Computed values

bare a-InGaZnO<sub>4</sub>, O atom (bonded to Ru, and to Ga of the surface) of intact adsorbed RuO4, coverage 0.86 per nm²; PBEsol ΔSCF on r²SCAN+rVV10 geometries (remark: not checked against measurements; one small patch, and a learned potential made the glass; less sure, as electrons probably drifted into a level that the hole pulls down); ΔE<sub>B</sub>(O 1s) relative to Ru-bonded O in RuO<sub>4</sub> gas: -2.96 eV